At the mBEEF level, a neutral vacancy on the Zr sublattice in ordered Hf0.75Zr0.25C (Pm-3m) (supercell of 32 atoms) (remark: doubtful: the cell's symmetry or starting geometry may have kept it from a lower structure) shows a mean density of states in a window of roughly ±0.4 eV centred on EF of 0.225 states/eV per atom. According to BLYP, VCoNi3Si7 (Amm2) has a mean density of states in a window of roughly ±0.4 eV centred on EF of 0.396 states/eV per atom. According to HSE12s, Ca2Au4InAl3 (P-4m2) has a mean density of states in a window of roughly ±0.4 eV centred on EF of 0.346 states/eV per atom. At the SOGGA11 level, cubic Laves phase YCo2 (Fd-3m) shows a mean density of states in a window of roughly ±0.4 eV centred on EF of 1.366 states/eV per atom, a spin polarization P close to the Fermi level of -49.75 % and a highest spin moment of any atom of 1.082 μ_B. According to PBEsol, Ca at the Sr position in Sr2WAgO6 (C2/m) (1-in-6 replacement) has a mean density of states in a window of roughly ±0.4 eV centred on EF of 0.227 states/eV per atom. At the r²SCAN level, a neutral vacancy on the Ge sublattice in SrPd2GeP (I4mm) (supercell of 25 atoms) shows a mean density of states in a window of roughly ±0.4 eV centred on EF of 0.413 states/eV per atom. At the r2SCAN+rVV10 level, a neutral Mg-on-Sb antisite defect (5-fold site) in MgLa2Ni4Sb3 (P-4m2) (supercell of 30 atoms) shows a mean density of states in a window of roughly ±0.4 eV centred on EF of 0.584 states/eV per atom. At the LDA level, titanium trialuminide (P6_3/mmc) shows a mean density of states in a window of roughly ±0.4 eV centred on EF of 0.579 states/eV per atom.